First-principles data

formula & symmetry & case & method & remark & enthalpy of formation [eV atom⁻¹] & experimental value \\
\hline
ilmenite cadmium metatitanate & - & - & r2SCAN & doubtful: two programs disagree under PBEsol & -2.57 & formation enthalpy = -1186.6 kJ/mol (hexagonal, 298 K) \\
ordered RbO$_2$I$_{0.75}$Cl$_{0.25}$ & Imm2, no. 44 & - & r2SCAN & doubtful: two programs disagree under PBEsol & -0.93 & - \\
InGa$_2$B$_2$N$_5$ & P1, no. 1 & - & PBEsol & doubtful: it relaxed to a cell whose proportions differ from the given one's by over 8% & -0.51 & - \\
Fe$_3$Ga$_2$Ge$_4$ & Cmcm, no. 63 & - & PBEsol & - & -0.16 & - \\
Sn$_2$Cd$_2$PbSeTe$_4$ & Cmmm, no. 65 & - & TPSS & doubtful: it includes the strain energy of another functional's geometry & -0.34 & - \\
MgScIrNi & F$\bar{4}$3m, no. 216 & - & HSE06 & doubtful: it includes the strain energy of another functional's geometry & -0.64 & - \\
YHfCu$_4$ & P4/mmm, no. 123 & - & SevenNet-l3i5 (machine-learned potential) & - & -0.17 & - \\
Mg$_2$ZnSi & Amm2, no. 38 & - & WC & doubtful: it includes the strain energy of another functional's geometry & -0.06 & - \\
Ti$_4$Ag$_7$Au & I4mm, no. 107 & - & PBEsol & - & -0.06 & - \\
SrNiGe$_3$ & I4mm, no. 107 & - & PET-OMat-S (machine-learned potential) & - & -0.46 & - \\
Ca2GeS4 & Fddd & - & MACE-MPA-0 (machine-learned potential) & - & -1.36 & - \\
ordered La$_2$Si$_{0.5}$Ge$_{0.5}$Br$_2$ & P2/m, no. 10 & - & r²SCAN+D3(BJ) & - & -1.82 & - \\
BiSbSe$_2$Te & R3m, no. 160 & two-dimensional crystal, layer number N = 1 & LDA & - & -0.18 & - \\
Mo$_2$Ir$_3$Pt$_3$ & Pm, no. 6 & - & revTPSS & doubtful: it includes the strain energy of another functional's geometry & -0.22 & - \\
La$_3$P$_2$ & R$\bar{3}$m, no. 166 & - & r2SCAN & - & -1.41 & - \\
Hf$_2$Ge & I4/mcm, no. 140 & - & HSE06 & doubtful: it includes the strain energy of another functional's geometry & -0.74 & - \\